First-principles data

- NiAgAl3 (space group P3m1), neutral Ag-on-Ni antisite, 45-atom cell: v2-sregTM DOS within ~0.4 eV of E<sub>F</sub> 0.228 states/eV per atom
- Fe<sub>5</sub>Ni<sub>6</sub>Ge (space group Immm, orthorhombic): r²SCAN DOS within ~0.4 eV of E<sub>F</sub> 0.594 states/eV per atom, spin polarization ratio near the Fermi energy -46.75 %, max. atomic spin moment m<sub>s</sub> 3.033 μ_B
- CV2 (space group P-3m1): GGA-PBEsol DOS within ~0.4 eV of E<sub>F</sub> 0.633 states/eV per atom
- AgCr<sub>4</sub>MnSe<sub>8</sub> (space group I-4m2, tetragonal), point defect Cl<sub>Se</sub> (next to 3 Cr and 1 Mn), substituted fraction x = 1/16: GGA-PBEsol DOS within ~0.4 eV of E<sub>F</sub> 0.224 states/eV per atom, spin polarization ratio near the Fermi energy 89.30 %, net spin magnetization integrated over the cell 33 μ_B, max. atomic spin moment m<sub>s</sub> 4.170 μ_B
- Ca<sub>2</sub>Ni<sub>4</sub>ZnP<sub>3</sub> (space group P-4m2, tetragonal): r²SCAN DOS within ~0.4 eV of E<sub>F</sub> 0.509 states/eV per atom
- Hf<sub>2</sub>ZrCr<sub>2</sub>N<sub>5</sub> (space group R-3m, rhombohedral): r2SCAN+rVV10 DOS within ~0.4 eV of E<sub>F</sub> 0.273 states/eV per atom, spin polarization ratio near the Fermi energy 0.96 %, max. atomic spin moment m<sub>s</sub> 2.559 μ_B
- rocksalt zirconium carbide (space group Fm-3m, cubic): vdW-DF3-opt1 DOS within ~0.4 eV of E<sub>F</sub> 0.158 states/eV per atom
- Mn<sub>4</sub>Co<sub>5</sub>Ga (space group P4/mmm, tetragonal), point defect Ni<sub>Co</sub> (next to 6 Co and 8 Mn), substituted fraction x = 1/20: r²SCAN DOS within ~0.4 eV of E<sub>F</sub> 0.726 states/eV per atom, spin polarization ratio near the Fermi energy 46.82 %, net spin magnetization integrated over the cell 69.06 μ_B, max. atomic spin moment m<sub>s</sub> 3.227 μ_B
- Hf<sub>8</sub>Al<sub>2</sub>C<sub>3</sub>N<sub>3</sub> (space group P-3m1, trigonal): GGA-PBEsol DOS within ~0.4 eV of E<sub>F</sub> 0.251 states/eV per atom
- La2Au3Zn6 (space group P31m), neutral La vacancy, 33-atom cell: BEEF-vdW DOS within ~0.4 eV of E<sub>F</sub> 0.574 states/eV per atom
- ordered SrHf<sub>0.5</sub>Zr<sub>0.5</sub>Sb<sub>2</sub> (space group P2/m, monoclinic): HSE (remark: doubtful) DOS within ~0.4 eV of E<sub>F</sub> 0.134 states/eV per atom
- Sn<sub>5</sub>Ge<sub>9</sub> (space group Imm2, orthorhombic): LDA DOS within ~0.4 eV of E<sub>F</sub> 0.093 states/eV per atom